r2SCAN+rVV10 predicts that 4-layer GaS with AbbA CaaC AbbA BaaB stacking (sites labeled bottom to top, uppercase for anions and lowercase for cations) (remark: not checked against measurements) has an interlayer adhesion energy per interface of 15.58 meV Å⁻², an electrostatic potential step Δφ across the slab (vacuum above minus below) of -0.5 mV and a 2D sheet polarization normal to the plane (positive toward the top) of -0.004 pC/m. optB86b-vdW gives 5-layer WS₂ stacked as AbA BcB CaC AcA CbC (anion sites upper case, cation sites lower case) (sites labeled bottom to top, uppercase for anions and lowercase for cations) (remark: not checked against measurements; this method probably binds layers somewhat too strongly) an interlayer adhesion energy per interface of 25.18 meV Å⁻².